When UO₂(C₂O₄)·3H₂O in P2₁/c is calculated with r2SCAN+rVV10, the shear modulus is 6.8 GPa, the Young's modulus is 17.6 GPa, the Poisson ratio is 0.30, the density is 3.27 g/cm³, the hydrostatic bulk modulus is 11.0 GPa and the universal anisotropy index is 5.3. When RaMn(SO₄)₂ in C2/m is calculated with r2SCAN+U, the mean Bader charge (Ra) is 1.76 e, the mean Bader charge (Mn) is 1.66 e, the mean Bader charge (S) is 4.09 e and the mean Bader charge (O) is -1.45 e. We ran r2SCAN shifted to the HSE06 gap on TaO₂ in I4₁/a and found that its refractive index at 589 nm (across c) is 2.31 and its refractive index at 589 nm (along c) is 3.08. We ran r2SCAN+rVV10 on tin-119 Mössbauer spectra of Sn₃Se₃S in Cmcm and found that its mean isomer shift against CaSnO3 or SnO2 is 2.94 mm/s. We ran DFT (r2SCAN) on Li₂MgPuS₄ in P2/m and found that its nearest neighbours (Mg–S) is 2.62 Å, its nearest neighbours (Li–S) is 2.64 Å and its nearest neighbours (Pu–S) is 2.64 Å. When Ti₆AlGe₃ in Cmcm is calculated with DFT (r2SCAN), the plasma frequency is 2.27 eV, the rms Fermi velocity is 2.08 ×10⁵ m/s, the resistivity times mean free path is 21.3 ×10⁻¹⁶ Ω m², the lowest plasma frequency is 2.01 eV, the highest plasma frequency is 2.41 eV and the resistivity times mean free path along best axis is 19.6 ×10⁻¹⁶ Ω m². We ran DFT (r2SCAN) on Ca2Cu17 in R-3m and found that its permittivity at 633 nm (ε1) is -9.5 and its permittivity at 633 nm (ε2) is 8.8. We ran r2SCAN+rVV10 on In3Te in I4/mmm and found that its states at the Fermi level is 0.32 per eV per atom. When LiRaYO3 in Cmcm is calculated with r2SCAN shifted to the HSE06 gap, the refractive index at long wavelengths is 1.91, the electronic permittivity is 3.64, the refractive index at 589 nm is 1.94, the birefringence at long wavelengths is 0.046, the birefringence at 589 nm is 0.050 and the Abbe number is 41. We ran DFT (r2SCAN) on Y₄MgAl₃ in P4/mmm and found that its permittivity at 633 nm (ε1) is -1.9 and its permittivity at 633 nm (ε2) is 31. When CsTi₃Si₂O(PO₄)₆ in C2/c is calculated with r2SCAN+U, the energy above hull is 0.0 meV/atom and the density is 2.95 g/cm³. When CuIn2Se4 in I-4 is calculated with r2SCAN+rVV10, the shear modulus is 13.8 GPa, the Young's modulus is 37.1 GPa, the Poisson ratio is 0.34, the density is 5.61 g/cm³, the hydrostatic bulk modulus is 38.8 GPa and the universal anisotropy index is 1.1. We ran DFT (r2SCAN) on Bi₅O₂S₅ in C2/m and found that its elastic constant (C44) is 6.6 GPa, its elastic constant (C55) is 14.7 GPa, its elastic constant (C66) is 30.6 GPa, its elastic constant (C15) is 1.4 GPa, its elastic constant (C25) is 2.6 GPa and its elastic constant (C35) is 2.9 GPa. We ran DFT (r2SCAN) on LiSrLaTeO₆ in F-43m and found that its distance to the next valence band is 0.00 eV. When ScHfPd₂ in Fm-3m is calculated with DFT (r2SCAN), the colour CIELAB (L*) is 74, the colour CIELAB (a*) is 1, the colour CIELAB (b*) is 35 and the colour CIELAB (C*) is 35. We ran r2SCAN+U on V4OF11 in P1 and found that its other spins edge below the valence band top is 3.16 eV and its other spins edge above the conduction band bottom is 1.16 eV. When ordered ZnSn₀.₅Ge₀.₅P₂ in I-4 is calculated with DFT (r2SCAN), the gap slope with pressure is 25.0 meV/GPa, the calculated gap slope with log volume is -1.97 eV and the hydrostatic bulk modulus is 78.6 GPa. We ran r2SCAN+rVV10 on YbS2Cl2 in P-1 and found that its formation energy is -1.6 eV/atom. When LiInRh₄O₈ in F-43m is calculated with DFT (r2SCAN), the gap slope with pressure is 5.2 meV/GPa, the calculated gap slope with log volume is -0.86 eV, the calculated least direct gap slope with log volume is -0.86 eV and the hydrostatic bulk modulus is 165 GPa. We ran DFT (r2SCAN) on Ti₄TaB₆ in Cmmm and found that its elastic constant (C11) is 592 GPa, its elastic constant (C12) is 70.1 GPa, its elastic constant (C13) is 111 GPa, its elastic constant (C22) is 497 GPa, its elastic constant (C23) is 130 GPa and its elastic constant (C33) is 453 GPa. When La₆Bi₂SbSe₃ in C2/m is calculated with r2SCAN+rVV10, the band centre from the Fermi level (filled shells, Bi 6p) is -2.24 eV, the electrons per atom (filled shells, Sb 5s) is 1.5, the band centre from the Fermi level (filled shells, Sb 5s) is -9.22 eV, the electrons per atom (filled shells, Sb 5p) is 3.7, the band centre from the Fermi level (filled shells, Sb 5p) is -2.39 eV and the electrons per atom (filled shells, Se 4p) is 4.5. When AlF3 in P4/nmm is calculated with DFT (r2SCAN), the elastic constant (C11) is 233 GPa, the elastic constant (C12) is 58.5 GPa, the elastic constant (C13) is 62.7 GPa, the elastic constant (C33) is 224 GPa, the elastic constant (C44) is 73.0 GPa and the elastic constant (C66) is 74.6 GPa. When LaRhGa in P-62m is calculated with DFT (r2SCAN), the shear modulus is 22.2 GPa, the Young's modulus is 61.8 GPa, the Poisson ratio is 0.39, the density is 8.32 g/cm³, the hydrostatic bulk modulus is 88.6 GPa and the universal anisotropy index is 1.5. We ran DFT (r2SCAN) on SrPdAu₄ in F-43m and found that its volume is 20 Å³/atom. We ran r2SCAN+rVV10 on C9H15N9OZn in Cc and found that its bulk modulus is 22 GPa. We ran r2SCAN+rVV10 shifted to the HSE06 gap on CsNaIrCl₆ in P312 and found that its calculated onset above band gap is 0.06 eV, its onset of direct absorption at 10 per μm is 1.54 eV, its direct absorption at 589 nm is 0.00 per μm and its efficiency of an ideal solar cell 0.5 μm thick by direct absorption is 21.7 %. We ran r2SCAN+U+rVV10 on Rb₂Cu₂NiCl₆ in P-1 and found that its net magnetic moment is 0.0 μB/atom. When MoFe₃Ni₁₂ in P4/mmm is calculated with DFT (r2SCAN), the net magnetic moment is 1.0 μB/atom. When Zr₂MnRh in Fm-3m is calculated with DFT (r2SCAN), the states at the Fermi level is 1.07 per eV per atom. When V₇Pd in I4/mmm is calculated with DFT (r2SCAN), the elastic constant (C11) is 278 GPa, the elastic constant (C12) is 182 GPa, the elastic constant (C13) is 146 GPa, the elastic constant (C33) is 323 GPa, the elastic constant (C44) is 55.5 GPa and the elastic constant (C66) is 98.6 GPa. We ran DFT (r2SCAN) on YSbO₂S in P2₁/m and found that its distance to the next valence band is 0.62 eV. We ran DFT (r2SCAN) on Zr2BN in Cmcm and found that its elastic constant (C44) is 133 GPa, its elastic constant (C55) is 188 GPa and its elastic constant (C66) is 121 GPa.